Computed values

wurtzite AlN (P63mc), (C_N + Ge_Al) complex, charge state 0, Cs symmetry by HSE06 at r2SCAN's lattice → length of the defect's C-Ge bond 1.847 angstrom